Calculated properties

[WC] cadmium zinc sulfide (Cd5ZnS6) (space group R3, rhombohedral): volume per atom = 23.9 Å³ per atom
[DFT-LDA] PbCdSSe (space group R3m, rhombohedral): calculated minimum vertical band gap = 0.785 eV